Simulation summary

Formula; Symmetry; Case; Theory; Remark; Result
CF₂ adsorbed on the fluorinated m-HfO₂(-111) surface with a surface F density of 18.3 nm⁻²; -; undissociated, 0.76 molecules/nm²; HSE06-D3//r²SCAN+rVV10; "not checked against measurements; the surface is metastable, as it has a lower form"; adsorption energy (negative if bound) -0.88 eV
Ru in place of one Si atom 0.4 Å below the Si-terminated TaSi2(10-12) surface; -; -; r²SCAN+rVV10 on rescaled rev-vdW-DF2 geometries; the same calculation in rev-vdW-DF2 missed its lab check on pure metals; "formation energy of substitutional Ru on the Si site (referenced to the elemental solids) 1.49 eV; impurity segregation energy, E(this site) − E(same site type 4.2 Å deep) -0.27 eV"
periclase (magnesium monoxide); -; Sc_Mg center, q = +1, without phonon-carrier scattering; r²SCAN + T-matrix and Boltzmann transport; "this method missed its lab check on dopants that give free carriers; the defect's scattering is probably a little low"; "lattice thermal conductivity at 300 K for a defect concentration of 1 × 10¹⁷ cm⁻³ 53.8 W/m-K; lattice thermal conductivity at 300 K for a defect concentration of 1 × 10¹⁸ cm⁻³ 53.7 W/m-K; lattice thermal conductivity at 300 K for a defect concentration of 1 × 10¹⁹ cm⁻³ 53.1 W/m-K; lattice heat conductivity for 1 × 10²⁰ defects per cubic centimetre at 300 K 48.5 W/m-K; lattice thermal conductivity κ_L (300 K, 1e21 defects/cm³) 33.1 W/m-K"
adatom-bearing Co(0001); -; reaction Co* + Htfac(g) → Co(tfac)* + 0.5 H2(g) (tfac = trifluoroacetylacetonate) at the added Co atom (originally bonded to 3 Co), surface unit cell of 1.31 nm²; r²SCAN+rVV10; not checked against measurements; reaction energy ΔE for taking up the ligand -1.99 eV
monoclinic ZrO2; P21/c; Te on O's site, on the O site with 4 Zr neighbours at a mean 2.21 Å, net spin 0 μB at charge +6 and 1 μB at charge +5; DFT (r2SCAN); "it has rearranged away from the named sites; one charge is never the lowest (negative U); an unsure charge correction; this method missed its lab check"; "(+6/+5) CTL above the VBM 0.92 eV; (+6/+5) CTL below the CBM 3.23 eV"
amorphous In-Ga-Zn oxide (In:Ga:Zn = 2:2:1); -; "O atom (of a hydroxyl; neighbours Ga at 1.91 Å (which has 5 O), Zn at 2.08 Å (5 O); H at 0.971 Å; 0.97 Å from the defect) at interstitial H (charge +1; as a hydroxyl; nearest metals Ga at 2.4 Å, Zn at 2.5 Å, Ga at 2.5 Å, Ga at 2.8 Å and In at 2.9 Å)"; HSE06 on r²SCAN geometries; "such values missed their lab check; a learned potential made the glass; includes a lasting rearrangement of the glass"; "¹⁷O quadrupolar coupling constant C_Q -5.92 MHz; quadrupolar asymmetry 0.76"
ZrO₂ with the monoclinic P21/c structure and 6.25% cationic substitution by Ce; -; coherent with the (001) plane of the polar phase at +3% biaxial strain, in its own most stable orientation, one SQS supercell (Zr₃₀Ce₂O₆₄); r²SCAN+rVV10; not checked against measurements; "mean static dielectric constant at fixed strain 20.9; out-of-plane static dielectric constant at constant strain, long and twofold axes lying in the film plane 23.0; ε_∞ (mean) 4.97; lowest principal static dielectric constant at constant strain 17.8; ε_2^S (static, ε_1^S ≤ ε_2^S ≤ ε_3^S, principal values) 21.9; largest principal static dielectric constant at fixed strain 23.0"
4H-carborundum; -; Ti_Si center, at the k site of Si, total magnetic moment 0 μ_B for q = 0 and 1 μ_B for q = -1; DD-r²SCAN; such values missed their lab check; "Franck-Condon photoionization energy for electron release from charge -1 0.76 eV; photon energy of vertical emission on hole capture at charge -1, if radiative 2.74 eV"
α-beryllium monoxide; -; Sb_Be center, Δμ_i = 0 for all elements, relative to the elemental phases; r²SCAN with HSE06 band edges; "not converged with the cell's size; not checked against measurements"; "ΔH_f (E_F = E_VBM + E_g/2) 11.19 eV; preferred defect charge q with the electron chemical potential at mid-gap 1 e"
titanium-doped wurtzite GaN (12.5% of the cation sites) with 4.17% compensating cation vacancies; -; unstressed, disorder represented by a single Ga₄₀Ti₆N₄₈ quasirandom cell; r²SCAN+rVV10; -; "mass per unit volume 5.676 g/cc; effective IR-active phonon frequency for E ⊥ c 549 1/cm; effective frequency of polar phonons polarised along c 519 1/cm"
zinc blende AlN with Be on 12.5% of the cation sites and Si on 12.5% of the cation sites; -; stress-free, one quasi-random Al36Be6Si6N48 cell; DFT (PBEsol); not checked against measurements; ΔE relative to wurtzite 4.8 meV per formula unit
organosilicate glass (SiCOH) with CH2 as a quarter of its bridges (modelled as Si32C16O48H32); -; one HF molecule, at one cell's bottleneck, in a ring of 9 Si, 1 C and 8 O atoms, centred 2.17 Å from the nearest atom of the undisturbed glass, closest contact H to O 1.57 Å; rev-vdW-DF2 on r²SCAN+rVV10 geometries; "not checked against measurements; the glass is a bond-switching model"; "permeation barrier (highest point on the lowest-barrier path through the glass, relative to the free gas) 0.10 eV; E_a for diffusion (highest transition state on the easiest route through the glass vs. the most stable site) 0.57 eV"